Simulation summary

PtIrLa3 [C2/m, #12] was studied in GGA-PBEsol (remark: without LO-TO splitting), where its maximum zone-center phonon frequency (no LO-TO splitting) equals 159 cm-1.
Within GGA-PBEsol, TiNb4Mo5 [P4/mmm] (remark: without LO-TO splitting) is found to have a maximum zone-center phonon frequency (no LO-TO splitting) of 282 cm-1.